formula	symmetry	case	functional	result
γ-MnP₄	-	-	DFT (r2SCAN)	ΔE_f -0.35 eV atom⁻¹
CdIn₂SnAs₄	I4̄2m, No. 121	at a temperature of 300 K	r2SCAN+rVV10	lattice thermal conductivity along the a axis 12 W/mK; lattice thermal conductivity along the b axis 12 W/mK; c-axis lattice thermal conductivity 12 W/mK